interstitial O₂ molecule in a-GaZnO with Ga:Zn = 1:5, referenced to O₂ gas with the Fermi level at the bottom of the conduction band, in the configuration beside a void that for defect charge 0 is triplet O₂, one oxygen atom bonded to no metal and the other to zinc at 2.46 Å by HSE06 (relaxed in HSE06) (remark: a learned potential made the glass; not checked against measurements, and a related check on crystals missed; without dispersion; one site in one model; includes a lasting rearrangement of the glass) -> energy required to form the defect in charge state -1 -0.28 eV, energy required to form the defect in charge state -2 -0.72 eV
bare tungsten(110), reaction WCl5 → WCl4* + Cl* at a full inhibitor layer of acetylacetone (enol) (bound by Hacac → C5H7O2* + ½ H2; 2.7 per nm²), less one molecule per cell,, simulation cell cross-section 1.48 nm² by r2SCAN+rVV10 -> Bader charge of the reacting Cl atom at the transition state -0.62 e
gas-phase reaction La(iBu)3 → LaH(iBu)2 + Me2C=CH2 by ωB97M-V//PBE0-D3(BJ) (remark: not checked against measurements) -> enthalpy of reaction at 298 K 104.5 kJ/mol, ΔG_rxn at 298 K and 1 bar 48 kJ/mol, ΔG_rxn at 500 K and 1 bar 6 kJ/mol, ΔG_rxn at 700 K and 1 bar -36 kJ/mol
F-terminated m-HfO₂(1̄11) (18.3 F nm⁻²), Ru atom (bonded to 4 O) of intact adsorbed RuO4, adsorbate coverage of 0.76 per nm² by r2SCAN ΔSCF on r2SCAN+rVV10 geometries (remark: its lab check passed, but had no case like this; the surface is metastable, as it has a lower form; its calibration, in a metal, may not carry over; a bond of the surface opens; less sure, as electrons probably drifted into a level that the hole pulls down; functionals disagree widely; less sure for a transition metal in a compound) -> Ru 3d5/2 core ionization energy (relative to the vacuum level of the surface with no adsorbate, calibrated using one experimental peak) 295.33 eV
amorphous multicomponent oxide with In, Ga and Zn cations in a mole ratio of 1:1:4, O atom (neighbours Zn at 1.94 Å (which has 4 O), In at 2.07 Å (5 O), In at 2.11 Å (5 O); 2.54 Å from the defect) at interstitial H (charge -1; as H on metal; nearest metals Ga at 1.6 Å, In at 2.2 Å, Zn at 2.5 Å, In at 3.4 Å and Ga at 3.5 Å) by LAK ΔSCF on r2SCAN geometries (remark: not checked against measurements; a learned potential made the glass; usually not the lowest form at this charge; includes a lasting rearrangement of the glass; without the cell's charged background, about 0.2 eV higher per unit of positive charge) -> O 1s XPS binding energy shift vs. the mean over O atoms in the defect-free film -0.59 eV
clean (111) surface of copper, O atom (bonded to Mo) of intact adsorbed MoO2Cl2, adsorbate coverage of 1.14 per nm² by PBEsol ΔSCF on r2SCAN+rVV10 geometries (remark: not checked against measurements; partly dissociated, with a bond stretched by over 18%; at best metastable, as a reacted form is lower) -> BE(O 1s) + Φ(adsorbate-free surface) − BE(O 1s, O bonded to Mo in MoO₂Cl₂ gas) -3.55 eV
the gas-phase dissociative ionization e⁻ + RhO(OH) → RhO⁺ + OH + 2 e⁻ by B2GP-PLYP-D3(BJ)//ωB97X-D3(BJ) (remark: not checked against measurements) -> thermodynamic energy threshold E_thr at 0 K 11.74 eV
beta-Ga2O3 (C2/m), Te on O's site, on the O site with 3 Ga neighbours at a mean 1.91 Å, net spin 0 μB at charge +2 and 1 μB at charge +1 by HSE06 + one-dimensional multiphonon theory (remark: a lower electronic state was found; one charge is never the lowest (negative U); one vibration describes it poorly; the host also self-traps holes; the repulsion is overstated; depends on where the coupling is taken; such values missed their lab check badly, and real capture can be far faster) -> hole capture cross-section σp at 300 K via direct multiphonon emission, defect charge q = +1 before capture 1e-20 cm², hole capture cross-section σp at 150 K via direct multiphonon emission, defect charge q = +1 before capture 2.6e-22 cm², hole capture cross-section σp at 450 K via direct multiphonon emission, defect charge q = +1 before capture 7.1e-20 cm², hole capture coefficient Cp at 300 K by direct multiphonon capture, initial charge state +1 6.2e-14 cm³/s, Ea of the hole-capture cross-section σp(T) around 300 K (initial charge state q = +1) 0.13 eV
model SiOCH: methylated a-SiO₂, 2.8 Si-CH₃ nm⁻², 1.4 OH nm⁻², reaction O-H* + GeCl4 → O-GeCl3* + HCl, surface cell area 1.45 nm², p = 10 Pa by transition-state theory on ωB97M-V//r2SCAN+rVV10 (remark: r2SCAN+rVV10 missed its lab check on sticking probabilities; one patch of a glass that a learned potential made; the slab may have a lower form) -> log10 of the net rate per site in s⁻¹ at 150 °C, ignoring competing reactions -8.6, log10 of the net rate per site in s⁻¹ at 250 °C, ignoring competing reactions -7.0, log10 of the net rate per site in s⁻¹ at 350 °C, ignoring competing reactions -6.0, log10 of the net rate per site in s⁻¹ at 450 °C, ignoring competing reactions -5.2
amorphous Si₄₀C₄₄H₆₀ (SiC:H, [H] = 42 at.%), reaction Si-Si + NH3 → Si-NH2 + H-Si of one molecule with one Si-Si bond, for one 2.21 Å bond taken as typical, with Si (coordinated to 3 C and 1 Si, at 88°, 100° and 115° to the bond) displaced from the attacked Si (coordinated to 1 H, 2 C and 1 Si) by transition-state theory on r2SCAN+rVV10 (remark: not checked against measurements; the glass is a bond-switching model; other bonds change too; the attacked bond doesn't fully break; no tunnelling or back reaction) -> log10 of the attempt frequency in s⁻¹ at 25 °C, including the zero-point energy factor 13.3, log10 of the rate constant in s⁻¹ from the pre-reaction complex at 400 °C -10.1, log10 per-bond rate (s⁻¹, equilibrated with 1 bar of gas, 400 °C) -16.6, log10 of the attempt frequency in s⁻¹ at 400 °C, including the zero-point energy factor 12.2, log10 of the rate constant in s⁻¹ from the pre-reaction complex at 900 °C -0.9, log10 per-bond rate (s⁻¹, equilibrated with 1 bar of gas, 900 °C) -7.3
ClF3 adsorbed on Ge(100)-(2×1), with one Cl on each dimer atom, coverage 0.78 per nm², reacted: split into Cl (on Ge) and 3 × F (on Ge), 3 Cl-F bonds opened by RPBE-D3//r2SCAN+rVV10 (remark: not checked against measurements; other products may be lower) -> reaction energy for chemisorption from the gas, with reaction at the surface (negative = exothermic) -6.63 eV
the gas-phase dissociative ionization e⁻ + TeO(OH) → Te(OH) + O⁺ + 2 e⁻ by r2SCAN-D4//ωB97X-D3(BJ) (remark: not checked against measurements) -> thermodynamic energy threshold E_thr at 0 K 17.72 eV